- B5AsP4 [I-4], (431) surface: r2SCAN+rVV10 (remark: may be polar) surface energy 2.41 J/m2
- MnFe3Al4 [I4/mmm, no. 139]: r2SCAN volume 12.8 Å³/atom
- Ca2LaAl3Sn2O12 [I41/acd]: r2SCAN+rVV10 volume 12.2 Å³/atom
- Ba2Sr2As3 [I213, no. 199]: r2SCAN energy of formation -1.29 eV/atom